Calculated properties

perovskite (KTaO3)_8 containing 6 substitutional Nb at Ta positions, one quasi-random cell, stress-free, space group Cm, pseudocubic axes a ≤ b ≤ c | PBEsol (remark: not checked against measurements; one mode may be slightly unstable; includes local shifts around the defects) | average a-axis polar displacement of tantalum atoms 0.064 angstrom | avg. Ta polar shift ∥ b 0.064 angstrom | polar displacement parallel to c averaged over tantalum sites 0.051 angstrom